{"formula": "InGaZnO₄ in the amorphous state", "case": "O atom (of a hydroxyl; neighbours Ga at 1.96 Å (which has 5 O), Zn at 2.12 Å (4 O), In at 2.40 Å (5 O); H at 0.996 Å; 1.0 Å from the defect) at interstitial H (charge +1; as a hydroxyl; nearest metals Ga at 2.5 Å, Zn at 2.6 Å, Zn at 2.7 Å, In at 2.7 Å and Zn at 3.1 Å)", "xc": "LAK on r²SCAN geometries", "remark": "such values missed their lab check; a learned potential made the glass; the sign means little, as η is near 1", "quadrupole coupling C_Q of ¹⁷O [MHz]": 4.84, "field-gradient asymmetry η": 1}